Computed values

| Formula | Space group | Case | Functional | Remark | Mean electron mass [electron masses] | lab value |
|---|---|---|---|---|---|---|
| cubic perovskite TiBaO3 | - | -3.6% uniaxial strain along [110] | DFT-r2SCAN | - | 0.62 | TiBaO3 (P4mm): electron mass = 6.5 m_e (n-type) |
| Hf2LaNaO6 | P4/mmm | on the lattice of NaLaTi2O6 | DFT-PBE | - | 0.54 | - |
| ordered In0.5Ga0.5S | - | 2D sheet, +0.5% uniaxial strain along a shortest lattice vector | DFT-PBEsol | - | 0.24 | - |
| CsPbI3 | Pm-3m | on the lattice of CsPbBr3 | r²SCAN+D3(BJ) | - | 0.09 | - |
| GeBiInTe4 | - | 2D sheet, +0.5% biaxial strain in its plane | DFT-PBE | - | 0.24 | - |
| Sr2H3I | P-3m1 | - | DFT (LDA) | - | 0.40 | - |
| HgCdMgSe3 | P3m1 | - | DFT-r2SCAN | - | 0.08 | - |
| FeCl3 | - | 2D sheet | DFT-PBE | doubtful | 2.24 | - |
| Hf3ZrO8 | P-42m | - | DFT (LDA) | - | 0.85 | - |
| WO3 | Pm-3m | - | DFT-r2SCAN | doubtful | 0.26 | WO3 (P21/c): electron mass = 0.9 m_e (298 K, approximate value) |
| Hf3Sr2BaO9 | P-3m1 | on the lattice of BaSr2Ti3O9 | DFT-PBE | - | 0.43 | - |
| GeSi2N4 | Imma | - | GFN1-xTB (tight binding) | - | 0.35 | - |
| Al3In2NP4 | Cm | +2% biaxial strain in the (010) plane, other dimensions held | DFT-PBEsol | - | 0.12 | - |
| ordered In0.4Al0.6As | R3m | +1% biaxial strain in the (0001) plane | DFT-PBE | - | 0.06 | - |
| Zn2SnSiO6 | R3 | - | DFT-PBE | - | 0.26 | - |
| CdGeO3 | R-3c | -2% biaxial strain in the (0001) plane | DFT-r2SCAN | - | 0.22 | - |
| tetragonal Ruddlesden-Popper Sr3Hf2O7 | I4/mmm | +2% uniaxial strain along [110], other dimensions held | DFT-PBEsol | - | 0.50 | - |
| ZnPbSSe | P3m1 | - | PBE+U | - | 0.47 | - |
| hexagonal YAlO3 | P63/mmc | -2.4% uniaxial strain along [1-100] | DFT-PBEsol | - | 0.40 | - |
| InK3Cl6 | Fm-3m | at 4.5 GPa | DFT-r2SCAN | - | 0.50 | - |
| Y2PF3 | Cmmm | at 2 GPa | GLLB-SC | - | 1.03 | - |
| Ga4ScYN6 | Cm | +2.4% biaxial strain in the (001) plane | DFT-PBE | - | 0.40 | - |
| NbCu3S4 | P-43m | on the lattice of Cu3VS4 | DFT-PBE | - | 1.24 | - |
| Ga2InScO6 | R3 | - | WC | - | 0.29 | - |